Computed values

According to r²SCAN, FePt9In2 [P4/mmm] has a mean Bader basin volume (Fe) of 9.5 Å³, a mean Bader basin volume (Pt) of 17.0 Å³ and a mean Bader basin volume (In) of 12.8 Å³.
At the r²SCAN level, CaPd2GeSi [P4/nmm] shows a mean Bader basin volume (Ca) of 13.5 Å³, a mean Bader basin volume (Pd) of 21.4 Å³, a mean Bader basin volume (Ge) of 18.4 Å³ and a mean Bader basin volume (Si) of 15.8 Å³.
According to r²SCAN, YMg3Zn [P21/m] has a mean Bader basin volume (Y) of 22.2 Å³, a mean Bader basin volume (Mg) of 15.9 Å³ and a mean Bader basin volume (Zn) of 44.9 Å³.
At the r²SCAN level, LaPd5P [P4/mmm] shows a mean Bader basin volume (La) of 17.9 Å³, a mean Bader basin volume (Pd) of 17.7 Å³ and a mean Bader basin volume (P) of 13.5 Å³.
According to r²SCAN+rVV10, IBr3Cl [P1] has a mean Bader basin volume (I) of 33.5 Å³, a mean Bader basin volume (Br) of 35.3 Å³ and a mean Bader basin volume (Cl) of 29.5 Å³.
According to r²SCAN, CaPdP [I41md] has a mean Bader basin volume (Ca) of 13.3 Å³, a mean Bader basin volume (Pd) of 22.6 Å³ and a mean Bader basin volume (P) of 23.1 Å³.
According to r²SCAN, Na2U2HfS6 [C2/m] has a mean Bader basin volume (Na) of 9.6 Å³, a mean Bader basin volume (U) of 20.9 Å³, a mean Bader basin volume (Hf) of 12.8 Å³ and a mean Bader basin volume (S) of 32.4 Å³.
According to r²SCAN+rVV10, CaLaTe2 [R-3m] has a mean Bader basin volume (Ca) of 14.7 Å³, a mean Bader basin volume (La) of 24.9 Å³ and a mean Bader basin volume (Te) of 45.5 Å³.
According to r²SCAN, LaCuZn11 [C2/m] has a mean Bader basin volume (La) of 21.6 Å³, a mean Bader basin volume (Cu) of 14.0 Å³ and a mean Bader basin volume (Zn) of 15.1 Å³.
According to r²SCAN, Sc3ZrC2Se2 [P3m1] has a mean Bader basin volume (Sc) of 10.1 Å³, a mean Bader basin volume (Zr) of 12.9 Å³, a mean Bader basin volume (C) of 18.1 Å³ and a mean Bader basin volume (Se) of 25.8 Å³.
At the r²SCAN+U level, CaCu(CO3)2 [P-1] shows a mean Bader basin volume (Ca) of 11.9 Å³, a mean Bader basin volume (Cu) of 9.4 Å³, a mean Bader basin volume (C) of 3.1 Å³ and a mean Bader basin volume (O) of 13.4 Å³.
At the r²SCAN level, RaAl2O4 [P6322] shows a mean Bader basin volume (Ra) of 28.9 Å³, a mean Bader basin volume (Al) of 3.5 Å³ and a mean Bader basin volume (O) of 17.8 Å³.
According to r²SCAN+U+rVV10, CsNiFe2Cl8 [C2/m] has a mean Bader basin volume (Cs) of 38.0 Å³, a mean Bader basin volume (Ni) of 10.1 Å³, a mean Bader basin volume (Fe) of 12.2 Å³ and a mean Bader basin volume (Cl) of 30.1 Å³.
According to r²SCAN, dehydrated dioptase (CuSiO3) has a mean Bader basin volume (Cu) of 13.3 Å³, a mean Bader basin volume (Si) of 2.8 Å³ and a mean Bader basin volume (O) of 16.1 Å³.
At the r²SCAN+rVV10 level, La4Bi2PTe [P2/m] shows a mean Bader basin volume (La) of 24.4 Å³, a mean Bader basin volume (Bi) of 45.4 Å³, a mean Bader basin volume (P) of 36.4 Å³ and a mean Bader basin volume (Te) of 42.0 Å³.
According to r²SCAN, BaNdSn2S6 [Pmc21] has a mean Bader basin volume (Ba) of 25.6 Å³, a mean Bader basin volume (Nd) of 18.7 Å³, a mean Bader basin volume (Sn) of 17.7 Å³ and a mean Bader basin volume (S) of 27.4 Å³.
According to r²SCAN, La3CoWO6S3 [P63/m] has a mean Bader basin volume (La) of 18.0 Å³, a mean Bader basin volume (Co) of 8.8 Å³, a mean Bader basin volume (W) of 9.3 Å³, a mean Bader basin volume (O) of 12.5 Å³ and a mean Bader basin volume (S) of 21.5 Å³.
At the r²SCAN level, BiGaAsO6 [P-31c] shows a mean Bader basin volume (Bi) of 15.6 Å³, a mean Bader basin volume (Ga) of 6.8 Å³, a mean Bader basin volume (As) of 5.8 Å³ and a mean Bader basin volume (O) of 12.4 Å³.
At the r²SCAN level, Ta2Mo9 [C2/m] shows a mean Bader basin volume (Ta) of 15.1 Å³ and a mean Bader basin volume (Mo) of 16.2 Å³.
According to r²SCAN+U, SrAg3Mn4O12 [Im-3] has a mean Bader basin volume (Ag) of 13.1 Å³, a mean Bader basin volume (Sr) of 14.0 Å³, a mean Bader basin volume (Mn) of 7.3 Å³ and a mean Bader basin volume (O) of 10.8 Å³.
According to r²SCAN+rVV10, Nb2Br8Cl [P-1] has a mean Bader basin volume (Nb) of 12.7 Å³, a mean Bader basin volume (Br) of 36.0 Å³ and a mean Bader basin volume (Cl) of 28.3 Å³.
At the r²SCAN level, Ca2Ag3InGa4 [P-4m2] shows a mean Bader basin volume (Ca) of 15.1 Å³, a mean Bader basin volume (Ag) of 24.4 Å³, a mean Bader basin volume (In) of 23.5 Å³ and a mean Bader basin volume (Ga) of 21.0 Å³.
According to r²SCAN, Sr2CaIrO6 [Fm-3m] has a mean Bader basin volume (Sr) of 17.7 Å³, a mean Bader basin volume (Ca) of 10.2 Å³, a mean Bader basin volume (Ir) of 10.0 Å³ and a mean Bader basin volume (O) of 13.9 Å³.
According to r²SCAN+rVV10, K3Na2SnP3 [Cmce] has a mean Bader basin volume (K) of 24.0 Å³, a mean Bader basin volume (Na) of 9.7 Å³, a mean Bader basin volume (Sn) of 22.1 Å³ and a mean Bader basin volume (P) of 43.7 Å³.